DFT results

[r²SCAN on HSE06 geometries] B4 ZnO, point defect Ir_Zn, charge +1, spin 1, about Cs symmetry, nucleus: O with 3 Zn at 1.96 to 2.04 Å and 1 Ir at 2.01 Å, 2.01 Å from the atom with the most spin, mean of 2 alike (remark: the sign means little, as η is near 1): quadrupole coupling eQVzz/h of ¹⁷O = -3.24 MHz
[HSE06 hybrid DFT] α-Al2O3, point defect Ni_i, charge +3, spin 1/2, about Ci symmetry, nucleus: O with 4 Al at 1.84 to 1.99 Å, 4.63 Å from the atom with the most spin, mean of 2 alike: principal ¹⁷O hyperfine value (smallest in size) = -0.85 MHz, principal ¹⁷O hyperfine value (middle in size) = -0.86 MHz, principal ¹⁷O hyperfine value (largest in size) = -2.96 MHz, core-polarization part of the isotropic ¹⁷O hyperfine coupling = 0.45 MHz
[HSE06 hybrid DFT] InGaZnO4 (P2/m), W_In–O_i pair, with its cations ordered, on the In site with 6 O neighbours at a mean 2.19 Å, net spin 0 μB at charge +3 and 1 μB at charge +2, in a metastable form at charge +3 (remark: a lower electronic state was found; one charge is never the lowest (negative U); such values missed their lab check): relaxation energy (charge +3, from the geometry of charge +2) = 3.02 eV, Huang Rhys factor (charge +3, from the geometry of charge +2) = 81, effective phonon energy (charge +3, along the +3/+2 configuration coordinate) = 36 meV, relaxation energy (charge +2, from the geometry of charge +3) = 1.31 eV, Huang Rhys factor (charge +2, from the geometry of charge +3) = 41, effective phonon energy (charge +2, along the +3/+2 configuration coordinate) = 28 meV
[DFT (PBEsol)] α-cristobalite SiO2(101) with 4.9 single silanols per nm², band of the Si-O stretch of OH bonded to Si (mixed with the bend of OH bonded to Si; motion of the slab's own bonds; 5 modes per cell) at the reacting site before the step O-H* + Hf(MeCp)2Me(OMe) → O-Hf(MeCp)Me(OMe)* + MeCpH, 1.6 nm² cell: mean length of the stretching bonds = 1.641 Å
[HSE06 hybrid DFT] monoclinic HfO2 (P21/c), Zr on Hf's site next to interstitial Cu, charge 0, spin 1/2, about C1 symmetry, nucleus: O with 3 Hf at 2.12 to 2.22 Å and 1 Zr at 2.32 Å, 2.32 Å from the atom with the most spin (remark: this charge is never the stable one): principal ¹⁷O hyperfine value (smallest in size) = -3.81 MHz, principal ¹⁷O hyperfine value (middle in size) = -4.20 MHz, principal ¹⁷O hyperfine value (largest in size) = -24.6 MHz, core-polarization part of the isotropic ¹⁷O hyperfine coupling = 4.92 MHz
[r²SCAN+rVV10] Bi 4-mer on clean Ge(100) reconstructed p(2×2) with buckled dimers, unreacted with the surface (remark: this method missed its lab check): energy of the heaped or upright form less the flat-lying form = 0.31 eV
[RPBE//rev-vdW-DF2] Rh(CH2CHCH2)(CO)2* dissociation into Rh(CH2CHCH2)(CO)* and CO* on Rh(211) with 1.9 preadsorbed CH2CHCH2 per nm², 1.07 nm² cell (remark: the layer rearranges into a higher form than its reference, and a lower one may exist): activation barrier from the adsorbed reactant = 0.23 eV, energy of the transition state relative to the gas-phase reactant = -0.71 eV, energy of the transition state less that on the clean surface, both relative to the gas = 1.54 eV
[r2SCAN meta-GGA] amorphous indium-zinc oxide (1:2 In:Zn), Zn atom (bonded to 4 O; 3.68 Å from the defect) at an O vacancy (charge 0; the missing O was bonded to 2 In and 2 Zn; nearest metals Zn at 1.7 Å, In at 2.1 Å, In at 2.1 Å, Zn at 2.7 Å and Zn at 3.3 Å) (remark: not checked against measurements; a learned potential made the glass; it may ionize in a larger cell; with the core hole its sign may differ): initial-state Zn 1s binding-energy shift (relative to its element's mean in the defect-free film) = -0.14 eV, initial-state Zn 1s binding-energy shift (relative to the same atom without the defect) = 0.03 eV